First-principles data

With DFT-PBEsol, we obtain for In7P6As [Cm] an enthalpy of formation of -0.21 eV atom⁻¹. With DFT-HSE06, we obtain for Mg2SiSe4 [Fd-3m] an enthalpy of formation of -0.90 eV atom⁻¹.